Simulation summary

C8H16LiNO (P-1, #2) | r2SCAN+rVV10 | n(C 2p) per atom summed over filled states 2.9 | carbon 2p band centre (filled states only, valence band top at zero) -6.31 eV | n(O 2p) per atom summed over filled states 4.2 | oxygen 2p band centre (filled states only, valence band top at zero) -6.14 eV | n(N 2p) per atom summed over filled states 3.2 | nitrogen 2p band centre (filled states only, valence band top at zero) -5.41 eV
Ca2LaCBi (P4/mmm, #123) | r2SCAN+rVV10 | n(La 5d) per atom summed over filled states 2.2 | n(La 4f) per atom summed over filled states 0.2 | normalized first moment of the occupied La 4f projected density of states about E_F -1.38 eV | n(C 2p) per atom summed over filled states 3.7 | normalized first moment of the occupied C 2p projected density of states about E_F -1.61 eV | n(Bi 6s) per atom summed over filled states 1.7